Calculated properties

| Crystal | Symmetry | Functional | Magnetisation μ0M in PBE [T] |
|---|---|---|---|
| NaOsO3 | R-3 | GGA-PBE | 0.00 |
| FeRhO3 | R-3, no. 148 | GGA-PBE | 0.00 |